First-principles data

formula, system, functional, ²⁵Mg NQCC [MHz], spin density integrated over the atom's Voronoi cell [electrons]
rocksalt MgO, "Ga_Mg–V_Mg, charge +2, spin 3/2, about C2v symmetry, nucleus: Mg with 6 O at 2.00 to 2.23 Å, 2.23 Å from the atom with the most spin, mean of 2 alike", PBEsol on HSE06 geometries, 2.57, 0.005